compound & system & functional & remark & result \\
\hline
HCl adsorbed on amorphous HfO2 with 6.7 F per nm² & coverage 0.84 per nm², reacted: split into Cl (on Hf) and H (on O), 1 Cl-H bond opened & HSE06-D3//r²SCAN+rVV10 & not checked against measurements; one small patch, and a learned potential made the glass; the surface is metastable, as it has a lower form; other products may be lower & adsorption energy of the reacted state relative to the gas-phase molecule (negative if exothermic) -1.50 eV \\
otherwise H-saturated Ge(110) surface & band of the Ge-H stretch of GeH bonded to three Ge (one mode per cell) at the reacting site before the step AsH3(g) → AsH2* + H* (at two bonded surface atoms (bare Ge and bare Ge)), lateral cell size 1.4 nm² & r²SCAN+rVV10 & not checked against measurements; this method's intensities are noisy on Si and Ge, and weak ones by twofold or more & IIR per cell (E ⊥ surface) 12 km/mol \\
FeSi-type ruthenium monosilicide & B in an interstitial position & DD-RSH-CAM & an unsure finite-size correction; a lower state may be missing; spin-orbit coupling matters here, and is left out; a less sure level; a charge may not be stable; this method missed its lab check & (3+/2+) level relative to the valence band maximum 0.11 eV; (3+/2+) level's depth below the conduction band minimum 0.35 eV \\
6-cation-layer free-standing (0001) slab of hexagonal wurtzite AlN (P63mc) & (2×2) surface cell, OH⁻ on the positive face and H⁺ on the negative face, 3 of each added per 33 Å² & HSE06 on r²SCAN+rVV10 geometries & this method missed its lab check; sensitive to the arrangement of H; the k-mesh can miss a band edge & ionization energy from the bulk VBM at the positive polar surface 6.33 eV; ionization energy from the bulk VBM at the negative polar surface 4.73 eV \\
dissociative electron ionisation of isolated RhF(NH2) (products: RhF, NH2⁺, 2 e⁻) & - & B2GP-PLYP-D3(BJ)//ωB97X-D3(BJ) & not checked against measurements; a ground state's spin is unsure & thermochemical onset at 0 K 13.85 eV \\
a-SiO2 with a surface OH coverage of 4.1 per nm² & Mo(CO)6 adsorbed on a full inhibitor layer of butanoic acid (bound by nPrCOOH + OH* → C4H7O2* + H2O; 3.4 per nm²), lateral cell area: 1.45 nm² & r²SCAN+rVV10 & not checked against measurements; one patch of a glass that a learned potential made; the slab has a lower form & non-dissociative adsorption energy (negative if bound) -0.54 eV \\
monoclinic ZrO2(-111) hydroxylated to 4.5 bridged OH groups/nm² & Cl atom (in C3H7Cl2Si; bonded to Si, and to Zr of the surface; Cl-Si 2.25 Å, Cl-surface Zr 2.73 Å) of reacted Si(nPr)Cl3 (split into C3H7Cl2Si (on O and Zr) and Cl (on Zr)), adsorbed at an areal density of 0.75/nm² & HSE06 ΔSCF on r²SCAN+rVV10 geometries & its lab check passed, but had no case like this; other products may be lower & Cl 2p3/2 XPS binding energy referred to the vacuum level of the surface before adsorption and calibrated to a single measured peak 203.90 eV \\
CHNH* dissociation to HCN* + H* at the (110) surface of tungsten & - & harmonic transition-state theory on optB88-vdW//rev-vdW-DF2 & the same calculation in rev-vdW-DF2 missed its lab check on barriers & log10 of the forward rate coefficient in s⁻¹ at 200 °C 3.7; log10 of the forward rate coefficient in s⁻¹ at 300 °C 5.4; log10 of the forward rate coefficient in s⁻¹ at 400 °C 6.5; log10 of the reverse reaction rate per site in s⁻¹ at unit coverages and 300 °C -2.1 \\
wurtzite AlN with Mg on 25% of the cation sites and Ta on 12.5% of the cation sites & (0001) film at +2% biaxial strain, one quasi-random Al30Mg12Ta6N48 cell & r²SCAN+rVV10 & this method missed its lab check & squared thickness-mode coupling factor k_t² 29.7 % \\
the gas-phase reaction Al(iPr-amd)I2 → Al(CH3)I2 + CH3CH(CH3)NCNCH(CH3)CH3 & iPr-amd: N,N'-diisopropylacetamidinate & ωB97M-V//PBE0-D3(BJ) & not checked against measurements & reaction enthalpy at 298 K 289.2 kJ mol⁻¹ \\
the reaction NH2* → NH* + H* on Si-terminated tetragonal MoSi2(112) precovered with 16.9 Si per nm² & 1.24 nm² cell & RPBE//rev-vdW-DF2 & the surface itself rearranges; the layer rearranges into a lower form than its reference; the layer has a lower arrangement that the search missed & reverse reaction barrier with respect to separately adsorbed products 2.02 eV \\
In-Ga-Zn oxide (amorphous, 2:1:2 metal atomic ratio) & O atom (bonded to 2 In and 1 Zn; 2.92 Å from the defect) at interstitial H (charge -1; as H on metal; nearest metals In at 1.9 Å, In at 2.0 Å, Zn at 3.1 Å, Zn at 3.3 Å and Zn at 3.5 Å) & LAK on r²SCAN geometries & such values missed their lab check; a learned potential made the glass; usually not the lowest form at this charge; includes a lasting rearrangement of the glass & C_Q (e²qQ/h) of ¹⁷O 3.50 MHz \\